Computed values

Q: What does HSE06@PBE give for an ultrathin sheet of indium gallium sulfide (InGaS2) (space group P63mc) (2 ML) (remark: doubtful)?
A: The electron affinity χ is 4.54 eV.

Task: estimate the AM05 result for a sheet of Mo3Se5S (remark: doubtful).
Answer: electron affinity χ 3.99 eV